Formula  Space group  System  Theory  Remark  Result
θ-TaN(0001), with a full layer of NH in the places of the next N  -  0.89 nm² of surface per supercell  r2SCAN+rVV10  -  work function φ 2.92 eV
a-Si$_{3}$N$_{4}$ with 4.3 NH$_{2}$/nm² and 4.3 NH/nm²  -  reaction [C11H19O2]* + Mo(CO)6 → [C11H19O2]Mo(CO)5* + CO at a full inhibitor layer of 2,2,6,6-tetramethyl-3,5-heptanedione (enol) (bound by Hthd + NH2* → C11H19O2* + NH3; 1.7 per nm²), 1.16 nm² of surface per supercell  r2SCAN+rVV10  one patch of a glass that a learned potential made; the slab has a lower form  Bader charge on the reacting O atom in the transition state -1.21 e; Bader charge on the reacting Mo atom in the transition state 1.46 e; Bader charge on the reacting C atom in the transition state 1.15 e
amorphous SiO2 with 4.1 OH per nm²  -  reaction O-[C2H6ClSi]* + MoO2Cl2 → O-MoOCl2(O[C2H6ClSi])* at a full inhibitor layer of dichlorodimethylsilane (bound by SiMe2Cl2 + H* → SiC2H6Cl* + HCl; 2.8 per nm²), less one molecule per cell,, 1.45 nm² cell, gas at 10 Pa  transition-state theory on ωB97M-V//r2SCAN+rVV10  not checked against measurements; an unconfirmed saddle; one patch of a glass that a learned potential made; the product can fall back, so it assumes a further step that takes 1 s; the slab has a lower form; with estimated vibrations  common logarithm of the net per-site reaction rate in s⁻¹ at 250 °C, competition from other reactions ignored -13.3; common logarithm of the net per-site reaction rate in s⁻¹ at 400 °C, competition from other reactions ignored -10.9; common logarithm of the net per-site reaction rate in s⁻¹ at 550 °C, competition from other reactions ignored -11.3
SiMe3(NMe2) adsorbed on amorphous Si2N2O with 1.7 NH2, 3.4 OH and 3.4 NH per nm²  -  coverage 0.85 × 10¹⁴ cm⁻², molecular state  r2SCAN+rVV10  not checked against measurements; one small patch, and a learned potential made the glass; the surface is metastable, as it has a lower form  binding energy to the surface (negative if bound) -0.81 eV
tetragonal Ta$_{4}$N$_{5}$  I4/m, tetragonal  cell and coordinates from the r²SCAN meta-GGA  HSE06 + Boltzmann transport with a constant mean free path  not checked against measurements  orbital magnetoresistance with the field perpendicular to the current (three-axis average, field × mean free path = 100 T nm) 0.79 %; orbital magnetoresistance with the field perpendicular to the current (three-axis average, field × mean free path = 1000 T nm) 30 %; orbital Δρ/ρ (B ∥ I, three-axis average, Bℓ = 100 T nm) 0.15 %; orbital Δρ/ρ (B ∥ I, three-axis average, Bℓ = 1000 T nm) 4.4 %
amorphous In-Ga-Zn-O (In:Ga:Zn = 2:1:2)  -  Zn atom (bonded to 5 O; 2.37 Å from the defect) at interstitial H (charge +1; as a hydroxyl; nearest metals Ga at 2.3 Å, Zn at 2.4 Å, Ga at 2.5 Å, Ga at 2.9 Å and In at 3.3 Å)  DFT-r2SCAN  not checked against measurements; a learned potential made the glass; includes a lasting rearrangement of the glass; without the cell's charged background, about 0.2 eV higher per unit of positive charge; with the core hole its sign may differ  initial-state ΔBE(Zn 1s) vs. the Zn mean in the defect-free film 0.34 eV; Zn 1s binding energy shift in the initial-state approximation, relative to the same atom without the defect 0.03 eV
the reaction Mo((CH3)3CN)2Cl2* + BH2* → Mo((CH3)3CN)2Cl* + BH2Cl* on Mo(110)  -  -  optB88-vdW//rev-vdW-DF2  the same calculation in rev-vdW-DF2 missed its lab check  energy barrier measured from the isolated adsorbed reactants 0.98 eV
the gas-phase dissociative electron attachment e⁻ + AlMe2I → AlMe2⁻ + I  -  -  CCSD(T)//ωB97X-D3(BJ)  not checked against measurements  reaction threshold energy from thermochemistry at 0 K 2.75 eV
monoclinic MoBr$_{4}$  C2/m, monoclinic  -  r2SCAN+rVV10//rev-vdW-DF2  open d shells are described poorly without a U; only collinear orders in a small cell were searched  net magnetisation per formula unit 1 μB; maximum magnetic moment on an individual atom 0.90 μB
Σ29 (520)[001] symmetric tilt grain boundary in bcc Ta  -  -  DFT-r2SCAN  this method missed its lab check  grain boundary energy 1.644 J m⁻²; V$_{xs}$/A 0.24 angstrom
reaction CoI(CO)$_{2}$⁺(g) → CoI(CO)⁺(g) + CO(g)  -  -  ωB97M-V//ωB97X-D3(BJ)  not checked against measurements; a ground state's spin is unsure  ΔE$_{diss}$(0 K) 0.91 eV
AlMe2Cl adsorbed on bare Si0.5Ge0.5(100), with buckled dimers (p(2×2))  -  coverage 0.82 × 10¹⁴ cm⁻², molecular state  r2SCAN+rVV10  one random arrangement of the alloy; at best metastable, as a reacted form is lower in r2SCAN+rVV10  distortion energy of the surface on adsorption 0.41 eV; distortion energy of the adsorbate, E$_{dist}$,ads 1.20 eV; interaction energy between the deformed adsorbate and the deformed surface -3.44 eV; dispersion component of the adsorption energy from the nonlocal correlation functional -0.31 eV
an O vacancy with added 2 H near the interface of amorphous SiO2 on amorphous InGaZnO4 (model 2)  -  5.7 Å into the amorphous SiO2 from interface 2  DFT-r2SCAN  one site in one model; the passivant doesn't stay bonded at the defect; includes a wider rearrangement of the stack; an unsure charge correction; not checked against measurements  total detachment energy of 2 H to free atoms, Fermi level at the valence band edge of amorphous InGaZnO$_{4}$ 8.53 eV; E$_{b}$ relative to 2 free H atoms (positive if bound), E$_{F}$ at midgap of a-InGaZnO$_{4}$ 7.02 eV
Rh/Rh(111), single adatom at an A-type step with alternating Rh and W edge atoms  -  -  transition-state theory on RPBE with PBEsol's prefactor  the same calculation in r2SCAN+rVV10 missed its lab check on barriers; the added element's arrangement is assumed  terrace hopping rate per path at 25 °C 2.1e+08 s⁻¹; terrace hopping rate per path at 100 °C 1.3e+09 s⁻¹; terrace hopping rate per path at 250 °C 1.1e+10 s⁻¹; terrace hopping rate per path at 400 °C 3.7e+10 s⁻¹
clean TiN(100) surface  -  reaction [C6H6N]* + Ru(tmm)(CO)3 → [C6H6N]Ru(tmm)(CO)2* + CO (Ru(tmm)(CO)3 = tricarbonyl(trimethylenemethane)ruthenium) at a full inhibitor layer of aniline (bound by aniline → C6H6N* + ½ H2; 4.5 per nm²), 1.78 nm² of surface per supercell  r2SCAN+rVV10  not checked against measurements; from a constrained structure, not a true saddle  transition-state level, with the zero of energy at the separated reactants 5.30 eV
*CHNH$_{2}$ → *CHNH + *H on RuAl(100) (Al-terminated)  -  -  optB88-vdW//rev-vdW-DF2  not checked against measurements  energy of reaction with all species adsorbed separately -0.70 eV
Ta + Ir system (two neutral atoms in free space)  -  lowest state identified, atoms colliding head-on, vs. initial relative kinetic energy  scalar-relativistic PBE0  not checked against measurements  minimum interatomic separation R$_{min}$ in a collision at 300 eV 0.984 angstrom; minimum interatomic separation R$_{min}$ in a collision at 1000 eV 0.761 angstrom; minimum interatomic separation R$_{min}$ in a collision at 3000 eV 0.580 angstrom
polar orthorhombic (Pca21) HfO$_{2}$ with Sc on 6.25% of the cation sites and compensating vacancies on 1.56% of the O sites  -  (001) film with ε$_{xx}$ = ε$_{yy}$ = +1% in the film plane, one quasirandom Hf$_{30}$Sc$_{2}$O$_{63}$ supercell, monodomain, index 1 for the long axis, index 3 for the polarization direction relative to fluorite  DFT-PBEsol  not checked against measurements  elastic tensor component C$_{44}$ 83 GPa; elastic tensor component C$_{55}$ 78 GPa; elastic tensor component C$_{66}$ 112 GPa
pristine AlN(10-10)  -  ordered monolayer of the thiol C18H38S (R-SH → RS* + H*, R = octadecyl, H* on a surface anion), 2.59 × 10¹⁴ molecules/cm², 2 per cell  optB88-vdW on rev-vdW-DF2 geometries  this kind of calculation missed its lab check; such changes were mostly too negative  coating-induced vacuum level shift without band bending -0.69 eV
SrAl2  Imma  r2SCAN structure, axes a < c < b  r2SCAN + SOC + Boltzmann transport with a constant mean free path  the same calculation in r2SCAN missed its lab check; a component's sign depends on the scattering that is assumed; so anisotropic that a polycrystal's value can lie far from the mean  295 K ordinary Hall coeff. (low field, B along a, − for electrons, + for holes) -5.89 ×10⁻¹⁰ m³/C; weak-field ordinary Hall coefficient at 295 K with the magnetic field along the b axis 12.1 ×10⁻¹⁰ m³/C; normal Hall coefficient at 295 K in a weak magnetic field parallel to c (negative for n-type conduction) 5.57 ×10⁻¹⁰ m³/C; direction-averaged ordinary low-field Hall coefficient R$_{H}$ at 295 K (negative for electrons) 3.92 ×10⁻¹⁰ m³/C
alpha-Al$_{2}$O$_{3}$  R-3c, rhombohedral  gallium on the aluminum site, q = -1, S = 1/2, approximately C3 symmetry  r2SCAN on HSE06 geometries  this charge is never the stable one  total net spin on aluminum atoms 0.04 electrons; total net spin on gallium atoms 0.43 electrons; total net spin on oxygen atoms 0.53 electrons
cyclic adsorbate cyclo[C(CHC)CCCHCHCH] on a Ru(0001) slab  -  -  rev-vdW-DF2  this method missed its lab check  formation energy (reference species: CH$_{4}$(g), H$_{2}$(g)) 7.65 eV
aqueous cleavage of the Si-N bond of Si(NH2)3-N(SiH3)2 (a cluster model of silicon nitride) by HO2⁻ (keeping its O-O bond)  -  associative pathway, 3 additional explicit waters, etchant concentration 1 mol/L  PBE0-D3(BJ)/SMD//B3LYP-D4  this method missed its lab check; the change with temperature is unreliable; ωB97M-V's Si-N barriers are far below those from measured etch rates  log₁₀(k$_{TST}$/s⁻¹) per bond (80 °C, [etchant] = 1 M) 1.2
gas-phase dissociative ionization e⁻ + Cu(nacnac)(PH3) → Cu(PH3)⁺ + nacnac + 2 e⁻  -  nacnac: N,N'-dimethyl-2,4-pentanediiminato  PBE0-D3(BJ)//ωB97X-D3(BJ)  not checked against measurements  reaction threshold energy from thermochemistry at 0 K 9.94 eV
S substituting for Si at the coincidence interface of C54 TiSi2(001) with Ru(0001)  -  one impurity atom per 0.79 nm², supercell of 1:3 surface unit cells, 29.9° in-plane rotation, 2% and 1.4% strain applied to ruthenium, indexed with a < b < c  DFT-PBEsol  not checked against measurements; an idealized interface, with no sites tried inside the Ru  minimum segregation energy over all sites, relative to a substitutional site in bulk TiSi$_{2}$ (negative if bound) -0.15 eV
CH$_{3}$O adlayer on the Si-terminated C54 TiSi$_{2}$(111) surface  -  slab area 1.36 × 10⁻¹⁴ cm² per cell  optB88-vdW//rev-vdW-DF2  not checked against measurements; the surface itself rearranges; at best metastable in rev-vdW-DF2; may be far too high, as forms that rebuild the surface were set aside  adsorbate formation energy, averaged over all adsorbates at 12.5/nm², with respect to CH$_{4}$(g), H$_{2}$O(g) and H$_{2}$(g) 0.43 eV; adsorbate formation energy, averaged over all adsorbates at 13.2/nm², with respect to CH$_{4}$(g), H$_{2}$O(g) and H$_{2}$(g) 0.63 eV
InAs (F-43m) with Ge on 1.56% of the As sites (2.8×10²⁰ cm⁻³)  -  periodic array of neutral dopants, at the undoped r2SCAN+rVV10 lattice, no spin-orbit coupling  LAK on r2SCAN geometries  not checked against measurements  Fermi level depth below the valence band maximum (undoped host, rigid-band approximation, same hole concentration) 0.111 eV; D(E$_{F}$) for rigid bands of the pure host at matched hole density 3.8e+21 per eV per cm³
amorphous-phase InGaZnO$_{4}$  -  O atom (bonded to 1 Ga and 2 Zn; to 2 Ga and 2 Zn without the defect; 3.08 Å from the defect) at an O vacancy holding one H (charge -1; as H on metal; the missing O was bonded to 1 Ga and 3 Zn; nearest metals Zn at 1.8 Å, Zn at 1.9 Å, Zn at 2.0 Å, Ga at 3.0 Å and In at 3.3 Å)  DFT-r2SCAN  not checked against measurements; a learned potential made the glass; it may ionize in a larger cell; metals trap two of the electrons, and in HSE06 such forms are almost never as stable as charge +1; without the cell's charged background, about 0.2 eV higher per unit of positive charge; with the core hole its sign may differ  initial-state ΔBE(O 1s) vs. the O mean in the defect-free film -0.52 eV; O 1s binding energy shift in the initial-state approximation, relative to the same atom without the defect -0.69 eV
polar dissociation of an isolated ReO$_{3}$ molecule to ReO$_{2}$⁺ and O⁻ by electron impact  -  -  B2GP-PLYP-D3(BJ)//ωB97X-D3(BJ)  not checked against measurements; a ground state's spin is unsure  reaction threshold energy from thermochemistry at 0 K 14.32 eV
GaAs  F-43m  ordered alloy with Si on 1 of 8 As sites, neutral Ga8As7Si cell of symmetry F-43m, in tension along [111], other stresses relaxed  DFT-r2SCAN  -  relative change in volume ΔV/V$_{0}$ under 1% tensile strain 0.5 %; relative change in volume ΔV/V$_{0}$ under 2.5% tensile strain 1.4 %; relative change in volume ΔV/V$_{0}$ under 5% tensile strain 2.9 %; relative change in volume ΔV/V$_{0}$ under 7.5% tensile strain 4.6 %; relative change in volume ΔV/V$_{0}$ under 10% tensile strain 6.4 %; relative change in volume ΔV/V$_{0}$ under 12.5% tensile strain 8.4 %
gas-phase dissociative ionization e⁻ + ZnEt2(thf) → ZnEt(thf)⁺ + C2H5 + 2 e⁻  -  thf: tetrahydrofuran  B2GP-PLYP-D3(BJ)//ωB97X-D3(BJ)  not checked against measurements  reaction threshold energy from thermochemistry at 0 K 7.63 eV
clean m-ZrO$_{2}$(-111)  -  ligand transfer O* + SO2Cl2 → O-SO2Cl* + Cl*, which hands Cl to a top Zr atom (originally bonded to 6 O), periodic surface cell, 1.33 nm² in area  transition-state theory on ωB97M-V//r2SCAN+rVV10  not checked against measurements  lg(r/s⁻¹) per free surface site at 150 °C, starting from the gas at a pressure of 1 Torr 3.8; lg(r/s⁻¹) per free surface site at 250 °C, starting from the gas at a pressure of 1 Torr 3.1; lg(r/s⁻¹) per free surface site at 350 °C, starting from the gas at a pressure of 1 Torr 2.8; log10 of the surface reaction rate constant in s⁻¹ at 150 °C, from the adsorbed state 3.9; log10 of the surface reaction rate constant in s⁻¹ at 250 °C, from the adsorbed state 5.6; log10 of the surface reaction rate constant in s⁻¹ at 350 °C, from the adsorbed state 6.7